According to r2SCAN, monoclinic (P21/c) Hf0.5Zr0.5O2 with Ca on 3.12% of the cation sites, compensating vacancies on 1.56% of the O sites and uncompensated vacancies on 3.12% of the O sites (stress-free, one quasi-random Zr16Hf15CaO61 cell) (remark: not checked against measurements) has a theoretical energy gap (counting any defect levels) of 0.81 eV.
According to DD-PBE0, F on O's site in amorphous In-Ga-Zn oxide (In:Ga:Zn = 1:2:1) (at an O site originally bonded to Zn at 1.99 Å, In at 2.16 Å, Ga at 2.18 Å, In at 2.23 Å) (remark: a learned potential made the glass; not checked against measurements; one site in one model; includes a lasting rearrangement of the glass) has a (1+/1-) transition level below the conduction band of -0.05 eV.
According to r2SCAN+rVV10//rev-vdW-DF2, MoO2I2* + Si* → MoO2I* + SiI* on Mo(321) (remark: the same calculation in rev-vdW-DF2 missed its lab check; no saddle, and the path may rise further; the top lies below the separated reactants or products) has an energy barrier of the proposed pathway from the isolated adsorbed reactants of 1.47 eV.
At the PBEsol on r2SCAN geometries level, the O primary knock-on atom (PKA) in MgO (space group Fm-3m, cubic) (PKA bonded to 6 Mg, 184-atom supercell, T = 0 K, recoil about 3° off [111] and 53° from the direction to a bonded neighbor, impact parameter 0.2 Å with the Mg atom 3.6 Å ahead, single trajectory at a PKA energy of 67.5 eV) (remark: not checked against measurements) shows a stored energy of the relaxed damage of 9.31 eV.
According to harmonic transition-state theory on RPBE//rev-vdW-DF2, the reaction Zn(C2H5)Cl* → Zn(C2H5)* + Cl* on Co(0001) (remark: no saddle, as the path falls straight to the products; a reactant or product has no intact minimum) has a common logarithm of the rate constant of the back reaction in s⁻¹ per site, at 300 °C and unit coverages of 7.3.
At the rev-vdW-DF2 level, Co2(CO)8 adsorbed on bare CoSi2(111), ending in a Si-Co-Si trilayer (coverage 0.91 per nm², intact) (remark: at best metastable, as a reacted form is lower in r2SCAN+rVV10) shows a closest bonding distance of adsorbate C to surface Co of 1.86 angstrom.
According to RPBE//rev-vdW-DF2, the reaction Ru(dmbd)(CO)3* → Ru(dmbd)(CO)2* + CO* on Ru(10-11) (dmbd: 2,3-dimethylbutadiene) (remark: this method puts whole depositions too far uphill) has a Δ_rE for separately adsorbed species of -0.86 eV.
According to HSE06 on r2SCAN geometries, a Zn atom (bonded to 4 O; 3.46 Å from the defect) at an O vacancy (charge 0; the missing O was bonded to 1 In, 1 Ga and 2 Zn; nearest metals Ga at 1.6 Å, In at 1.7 Å, Zn at 2.4 Å, Zn at 2.5 Å and Zn at 3.5 Å) in amorphous In-Ga-Zn-O (In:Ga:Zn = 4:1:1) (remark: such values missed their lab check; a learned potential made the glass) has a nuclear quadrupole coupling constant C_Q of ⁶⁷Zn of -30.4 MHz.
At the ωB97M-V//ωB97X-D3(BJ) level, the dissociation of an isolated IrCl(CO)2 molecule into Ir(CO)2 and Cl⁻ upon capture of a free electron (remark: not checked against measurements) shows a 0 K thermochemical threshold energy of 0.19 eV.
At the PBE0-D3(BJ)/SMD//B3LYP-D4 level, In-P bond oxidation in an aqueous medium with H2O2 as the oxidizing agent (InP represented by an In(OH)2(H2O)-PH2 cluster) (3 additional explicit water molecules, 1 M etchant, stepwise oxidation) (remark: this method missed its lab check; includes the metal's uptake of water; the metal may hold too few waters) shows a Gibbs free energy of association of the separated reactants into the reactant complex at 25 °C of -18.3 kJ mol⁻¹, a Gibbs energy of the first transition state relative to the separated reactants (P-O forms, O-O breaks and 2 H transfers, 25 °C) of 91.3 kJ/mol, a Gibbs energy of the first intermediate relative to the separated reactants (with the bond whole and no new group other than water on the metal after the oxidant has split, 25 °C) of -301.6 kJ/mol, a Gibbs energy of the second intermediate relative to the separated reactants (with the bond whole and no new group other than water on the metal after the oxidant has split, 25 °C) of -324.6 kJ/mol, a G_rel of the 3rd TS (In-O bond-forming step, T = 25 °C, zero at separated reactants) of -309.9 kJ mol⁻¹ and a Gibbs energy of the third intermediate relative to the separated reactants (with the bond whole and a new group other than water on the metal after the oxidant has split, 25 °C) of -325.2 kJ/mol.
At the one-shot HSE06 on r2SCAN+rVV10 orbitals and geometries level, a freestanding HfO2 membrane with (111) faces and 6 cation layers, derived from the monoclinic P21/c polymorph (bare surfaces) (remark: this method missed its lab check; the k-mesh can miss a band edge) shows an ionization energy from the bulk VBM averaged over both surfaces of 8.12 eV.
According to HSE06 on r2SCAN geometries, an O atom (bonded to 4 In; 2.93 Å from the defect) at an O vacancy holding two H (charge 0; as two H on metals; the missing O was bonded to 3 In; nearest metals In at 2.0 Å, In at 2.4 Å, In at 2.5 Å, In at 2.6 Å and In at 3.1 Å) in amorphous In-Ga-Zn-O (In:Ga:Zn = 5:1:6) (remark: such values missed their lab check; a learned potential made the glass; includes a lasting rearrangement of the glass; the sign means little, as η is near 1) has a ¹⁷O QCC (C_Q) of 1.89 MHz.
According to PBEsol on r2SCAN+rVV10 geometries, the anatase polymorph of TiO2 with 1 O-site vacancy and substitution of 2 Ti by Gd per 12 formula units (most favorable arrangement found, P1 symmetry, no external stress, a ≤ b in the ideal anatase frame) (remark: not checked against measurements; the anatase cell is partly reconstructed) has an a-axis Born effective charge averaged over the O atoms of -2.79 e, a mean oxygen dynamical effective charge along the b axis of -2.62 e and an average dynamical effective charge of oxygen in the c direction of -2.80 e.
At the rev-vdW-DF2 level, CCHCCHCO adsorbed on Rh(111) shows a net atoms-in-molecules (AIM) charge of the adsorbate of -0.89 e, a work function shift on adsorption at 1 adsorbate per 1.01 nm² of -0.32 eV and a maximum harmonic vibrational wavenumber of the adsorbate of 3007 cm-1.
According to ωB97M-V//r2SCAN+rVV10, the reaction PCl3 → PCl2* + Cl* (opening one of the surface's Si-O bonds) on dehydrated amorphous SiO2 with 1.4 free OH groups per nm² and strained, exposed Si atoms (1.45 nm² periodic slab model) (remark: not checked against measurements; one patch of a glass that a learned potential made; the slab has a lower form) has an adsorbed-product state energy with respect to the isolated reactants of -1.69 eV.
At the r2SCAN level, Cl on O's site in amorphous InGaZnO4 (at an O site originally bonded to Ga at 1.93 Å, Zn at 1.95 Å, Ga at 1.97 Å) (remark: a learned potential made the glass; not checked against measurements; one site in one model; includes a lasting rearrangement of the glass) shows a (1+/1-) transition level below the conduction band of -1.14 eV.
At the PBE0-D3(BJ)//ωB97X-D3(BJ) level, Cl⁺ fragment ion production via e⁻ + TaOCl3 → TaOCl2 + Cl⁺ + 2e⁻ in the gas phase (remark: not checked against measurements) shows a 0 K thermochemical threshold energy of 17.82 eV.
At the ωB97M-V//ωB97X-D3(BJ) level, the gas-phase dissociation TiMeF2⁻ → TiMeF⁻ + F (remark: not checked against measurements; a ground state's spin is unsure) shows a dissociation energy (T = 0 K) of 6.53 eV.
According to B2GP-PLYP-D3(BJ)//ωB97X-D3(BJ), the electron-attachment-induced fragmentation of vapor-phase NbF2Cl into NbF2⁻ and neutral Cl (remark: not checked against measurements) has a 0 K thermochemical threshold energy of 3.37 eV.
At the r2SCAN-D4//ωB97X-D3(BJ) level, the gas-phase ion-pair formation e⁻ + AlMe2 → AlMe⁺ + CH3⁻ + e⁻ (remark: not checked against measurements) shows a 0 K thermochemical threshold energy of 9.69 eV.
According to HSE06-D3(BJ)//r2SCAN+rVV10, the reaction Pd(acac)* + Cl* → Pd vacancy + PdCl(acac)(g) at a top Pd atom (originally bonded to 4 Cl) on α-phase PdCl2(110) (in-plane supercell area: 1.55 nm2) (remark: not checked against measurements; a state may be metastable) has an E_des of the etch product of 3.88 eV.
At the harmonic transition-state theory on rev-vdW-DF2 level, the reaction TaF5* + Si* → TaF4* + SiF* on Si-terminated TaSi2(10-12) (remark: this method missed its lab check on barriers) shows a log10 of the forward rate constant in s⁻¹ at 200 °C, per site at unit coverages of 5.6, a log10 of the forward rate constant in s⁻¹ at 300 °C, per site at unit coverages of 6.8, a log10 of the forward rate constant in s⁻¹ at 400 °C, per site at unit coverages of 7.7 and a common logarithm of the rate constant of the back reaction in s⁻¹ per site, at 300 °C and unit coverages of 2.1.
According to HSE06, the H_i–Au_Si complex in diamond cubic Si (charge 0, spin 1, about Cs symmetry, nucleus: H with 1 Si at 1.69 Å and 1 Au at 1.71 Å, part of the defect, 1.71 Å from the atom with the most spin) (remark: the ground state is unsure) has a smallest-magnitude principal value of the ¹H hyperfine tensor of -12.2 MHz, a middle principal ¹H HFC value by magnitude of -15.8 MHz and a largest-magnitude eigenvalue of A(¹H) of -16.9 MHz.
According to r2SCAN+rVV10, the reaction 1/2 Br2(g) → Br(surface) on initially bare NiSi(010), in the setting Pnma, whose b is the shortest axis, after adsorbing 14.2 Br per nm² (1.13 nm² cell) (remark: not checked against measurements; a rebuilt layer, which a real surface needn't reach; the starting surface has a lower form) has a mean energy change of the reaction on going from zero to this coverage of -1.43 eV and a mean ΔE_rxn from 10.6 nm⁻² up to this coverage of -0.79 eV.